Calculated properties

[HSE06] tetragonal ordered Cd0.25Hg0.75Se (I-42m), arsenic replacing selenium (As_Se), 1 in 16 (remark: doubtful): total spin moment ms of the cell = 0.999 Bohr magnetons, largest local magnetic moment (spin contribution) = 0.191 Bohr magnetons
[r2SCAN+SOC] cubic dipotassium hexabromoosmate, sulfur replacing bromine (S_Br), 16.7% S (remark: doubtful: a missing or small moment may come from starting with too little spin, or none): total spin moment ms of the cell = 1.825 Bohr magnetons, largest local magnetic moment (spin contribution) = 0.959 Bohr magnetons
[r2SCAN] tetragonal TiSiC2 (P-4m2), phosphorus replacing carbon (P_C), 6.25% P (remark: doubtful: the moment doesn't fit the electron count, so bands are partly filled on this k-mesh): total spin moment ms of the cell = 0.574 Bohr magnetons, largest local magnetic moment (spin contribution) = 0.057 Bohr magnetons
[r2SCAN+rVV10] trigonal Ge2As2Te5 (P-3m1), niobium replacing arsenic (Nb_As), 1 in 8: total spin moment ms of the cell = 2 Bohr magnetons, largest local magnetic moment (spin contribution) = 1.389 Bohr magnetons